First-principles data

Within TASK, an O vacancy decorated with 2 Cl near the interface of amorphous SiO2 on amorphous InGaZnO4 (model no. 2) (1.2 Å into the amorphous InGaZnO4 from interface 1) (remark: one site in one model; shallow levels aren't counted; includes a wider rearrangement of the stack) is found to have an equilibrium charge state for E_F = E_VBM of a-InGaZnO4 of 2 e and a stable charge state at the CBM of amorphous InGaZnO4 of 0.00 e.